DFT results

Task: estimate the DD-RSH-CAM result for C on O's site in ceria (CeO2) (space group Fm-3m) (remark: r2SCAN misplaces the host's 4f levels).
Answer: transition level above valence band (+1/-2) 3.55 eV and transition level below conduction band (+1/-2) 1.58 eV

Q: What does HSE06 on r2SCAN geometries give for an Ru atom dissolved interstitially in amorphous SrTiO3 (ground-state site in each structural model, averaged over models) (remark: not checked against measurements; a learned potential made the glass)?
A: The transition level above valence band (+4/+3) is 1.42 eV, the transition level above valence band (+3/+2) is 2.35 eV, the transition level above valence band (+2/+1) is 2.86 eV and the transition level above valence band (+1/0) is 3.32 eV.